Calculated properties

Fe<sub>2</sub>O<sub>3</sub> (R-3c), +1.6% (0001) biaxial strain by DFT (PBEsol) (remark: doubtful: the run may have ended in a false, metastable or unconverged electronic or spin state) => magnetization M 0.40 Bohr magnetons per atom; vs measured: unstrained Fe2O3 (α (hematite), R-3c): saturation moment per atom 0.002 μB (in a saturating field, along perpendicular to [111], weak ferromagnetic moment of canted antiferromagnet)